{"compound": "orthorhombic RbO₂H", "space_group": "Cmc2₁", "method": "r²SCAN+rVV10", "density [g cm⁻³]": 3.25, "energy relative to competing phases [meV/atom]": 197, "cohesive energy [eV per atom]": 3.18}
{"compound": "monoclinic LuCI", "space_group": "C2/m", "method": "r²SCAN+rVV10", "density [g cm⁻³]": 7.57, "energy relative to competing phases [meV/atom]": 1, "cohesive energy [eV per atom]": 5.56, "D(EF) [per eV per atom]": 0.32}
{"compound": "rhombohedral Sc₂PS", "space_group": "R3̄m", "method": "r2SCAN meta-GGA", "density [g cm⁻³]": 3.47, "energy relative to competing phases [meV/atom]": -4, "cohesive energy [eV per atom]": 5.56, "D(EF) [per eV per atom]": 0.37}
{"compound": "tetragonal LiAgBr₂", "space_group": "I4̄2d", "method": "r²SCAN+rVV10", "density [g cm⁻³]": 4.27, "energy relative to competing phases [meV/atom]": 45}
{"compound": "tetragonal LiRuGa₂", "space_group": "P4/mmm", "method": "r2SCAN meta-GGA", "density [g cm⁻³]": 7.53, "energy relative to competing phases [meV/atom]": -16, "cohesive energy [eV per atom]": 3.79, "D(EF) [per eV per atom]": 0.19}
{"compound": "tetragonal CaSnBi₂", "space_group": "P4/mmm", "method": "r2SCAN meta-GGA", "density [g cm⁻³]": 8.11, "energy relative to competing phases [meV/atom]": 102, "cohesive energy [eV per atom]": 2.84, "D(EF) [per eV per atom]": 0.49}
{"compound": "orthorhombic GdReH₄", "space_group": "Cmcm", "method": "r2SCAN meta-GGA", "density [g cm⁻³]": 10.29, "energy relative to competing phases [meV/atom]": 150, "cohesive energy [eV per atom]": 3.78}
{"compound": "tetragonal Ag₁₆O₅", "space_group": "P4̄2m", "method": "r2SCAN meta-GGA", "density [g cm⁻³]": 8.23, "energy relative to competing phases [meV/atom]": 39, "cohesive energy [eV per atom]": 2.95, "D(EF) [per eV per atom]": 0.06}
{"compound": "rhombohedral SrGa₂N₂", "space_group": "R3̄m", "method": "r2SCAN meta-GGA", "density [g cm⁻³]": 5.89, "energy relative to competing phases [meV/atom]": 130, "cohesive energy [eV per atom]": 3.99}
{"compound": "trigonal SrBi₂O₆", "space_group": "P3̄1m", "method": "r2SCAN meta-GGA", "density [g cm⁻³]": 6.92, "energy relative to competing phases [meV/atom]": 21, "cohesive energy [eV per atom]": 4.09}
{"compound": "tetragonal BaPt₂Ge₂", "space_group": "P4/nmm", "method": "r2SCAN meta-GGA", "density [g cm⁻³]": 10.67, "energy relative to competing phases [meV/atom]": 46, "cohesive energy [eV per atom]": 5.04, "D(EF) [per eV per atom]": 0.46}
{"compound": "tetragonal Rb₂CaH₄", "space_group": "I4/mmm", "method": "r2SCAN meta-GGA", "density [g cm⁻³]": 2.41, "energy relative to competing phases [meV/atom]": 4, "cohesive energy [eV per atom]": 2.28}